quartz (SiO2) (space group No. 154), Li in an interstitial position neighboring a substitutional B impurity at the Si site
functional: DFT-HSE06
Eb for (B_Si-Li_i)⁺¹ from B_Si⁰ + Li_i⁺¹ (positive = bound): 0.25 eV
Eb for (B_Si-Li_i)⁰ from B_Si⁻¹ + Li_i⁺¹ (positive = bound): 1.46 eV

BN (space group F-43m), vacancy of B next to interstitial H
functional: PBE0
remark: v_B(-3) may not be converged
Eb for (V_B-H_i)⁻² from V_B⁻³ + H_i⁺¹ (positive = bound): 7.41 eV

zinc-blende SiGe (space group F-43m), As on Si's site next to As on Si's site, an ordered alloy
functional: DFT-HSE06
remark: As_Si–As_Si(+2) can rearrange into a lower defect; As_Si–As_Si can rearrange into a lower defect
Eb for EF at the VBM (positive = bound): -0.28 eV
Eb for EF at midgap (positive = bound): -0.28 eV

monoclinic HfO2, substitutional Si impurity at the Hf site neighboring a substitutional Nb impurity at the Hf site
functional: PBE0
remark: some electrons of Si_Hf(-2) may be the host's own
Eb for (Nb_Hf-Si_Hf)⁻³ from Nb_Hf⁻¹ + Si_Hf⁻² (positive = bound): -0.23 eV

wurtzite GaN (space group No. 186), substitutional O impurity at the N site neighboring a substitutional C impurity at the Ga site
functional: DFT-r2SCAN
Eb for (C_Ga-O_N)⁺² from C_Ga⁺¹ + O_N⁺¹ (positive = bound): 0.66 eV

monoclinic ZrO2 (space group P21/c), Cl on O's site next to interstitial H
functional: DFT-HSE06
remark: the host may rearrange around Cl_O(+3)
Eb for Fermi level at the host's own trapped hole's level (positive = bound): -0.25 eV

rhombohedral LaAlO3, oxygen divacancy
functional: PBE0
Eb for (V_O-V_O)⁺⁴ from V_O⁺² + V_O⁺² (positive = bound): -0.20 eV
Eb for (V_O-V_O)⁺² from V_O⁺¹ + V_O⁺¹ (positive = bound): 0.06 eV
Eb for (V_O-V_O)⁺¹ from V_O⁰ + V_O⁺¹ (positive = bound): 0.32 eV
Eb for (V_O-V_O)⁰ from V_O⁰ + V_O⁰ (positive = bound): 0.29 eV

InGaZnO4 (space group No. 10), substitutional Li impurity at the Zn site neighboring a substitutional Li impurity at the Zn site, atomically ordered alloy
functional: DFT-HSE06
remark: the host may rearrange around Li_Zn–Li_Zn(0)
Eb for (Li_Zn-Li_Zn)⁰ from Li_Zn⁰ + Li_Zn⁰ (positive = bound): 0.32 eV

4H-SiC (space group P63mc), Ga on Si's site next to interstitial O
functional: DFT-r2SCAN
Eb for (Ga_Si-O_i)⁺¹ from Ga_Si⁰ + O_i⁺¹ (positive = bound): 1.02 eV
Eb for (Ga_Si-O_i)⁰ from Ga_Si⁻¹ + O_i⁺¹ (positive = bound): 0.93 eV
Eb for (Ga_Si-O_i)⁻¹ from Ga_Si⁻¹ + O_i⁰ (positive = bound): -0.26 eV
Eb for (Ga_Si-O_i)⁻³ from Ga_Si⁻¹ + O_i⁻² (positive = bound): -0.90 eV

wurtzite AlN (space group P63mc), Y on Al's site next to a vacancy of Al
functional: PBE0
remark: Y_Al–v_Al can rearrange into a lower defect; v_Al can rearrange into a lower defect
Eb for (Y_Al-V_Al)⁰ from Y_Al⁰ + V_Al⁰ (positive = bound): 0.21 eV
Eb for (Y_Al-V_Al)⁻¹ from Y_Al⁰ + V_Al⁻¹ (positive = bound): 0.54 eV
Eb for (Y_Al-V_Al)⁻² from Y_Al⁰ + V_Al⁻² (positive = bound): 0.65 eV
Eb for (Y_Al-V_Al)⁻³ from Y_Al⁰ + V_Al⁻³ (positive = bound): 0.66 eV

bixbyite In2O3, substitutional Mg impurity at the In site neighboring a substitutional C impurity at the O site
functional: PBE0
remark: C_O–Mg_In(+3) has rearranged away from the named sites; the host may rearrange around C_O(+4)
Eb for (C_O-Mg_In)⁺³ from C_O⁺⁴ + Mg_In⁻¹ (positive = bound): 2.26 eV

HfZrO4 (space group No. 7), substitutional Sr impurity at the Hf site neighboring a substitutional Al impurity at the Hf site, atomically ordered alloy
functional: DFT-HSE06
remark: the host may rearrange around Al_Hf–Sr_Hf(0); the host may rearrange around Al_Hf(+1); the host may rearrange around Sr_Hf(+2)
Eb for Fermi level at the host's own trapped hole's level (positive = bound): 0.45 eV

β-Ga2O3, substitutional S impurity at the O site neighboring a substitutional Ge impurity at the Ga site
functional: DFT-HSE06
remark: Ge_Ga–S_O(+5) may not be converged; the host may rearrange around Ge_Ga–S_O(+5); S_O(+4) may not be converged; the host may rearrange around S_O(+4)
Eb for Fermi level at the host's own trapped hole's level (positive = bound): -1.65 eV

alpha-Al2O3 (space group No. 167), substitutional Zr impurity at the Al site neighboring a substitutional C impurity at the Al site
functional: PBE0
remark: C_Al–Zr_Al(-4) has rearranged away from the named sites; the host may rearrange around C_Al–Zr_Al(-4); the host may rearrange around C_Al(-3)
Eb for (C_Al-Zr_Al)⁻⁴ from C_Al⁻³ + Zr_Al⁻¹ (positive = bound): 4.12 eV

rutile GeO2 (space group P42/mnm), Si on Ge's site next to a vacancy of Ge
functional: DFT-HSE06
remark: Si_Ge–v_Ge can rearrange into a lower defect; v_Ge can rearrange into a lower defect
Eb for (Si_Ge-V_Ge)⁻² from Si_Ge⁰ + V_Ge⁻² (positive = bound): 0.19 eV
Eb for (Si_Ge-V_Ge)⁻³ from Si_Ge⁰ + V_Ge⁻³ (positive = bound): 0.31 eV

hexagonal La2O3 (space group P-3m1), Sr on La's site next to Zr on La's site
functional: PBE0
Eb for (Sr_La-Zr_La)⁰ from Sr_La⁻¹ + Zr_La⁺¹ (positive = bound): 0.22 eV
Eb for (Sr_La-Zr_La)⁻² from Sr_La⁻¹ + Zr_La⁻¹ (positive = bound): -0.04 eV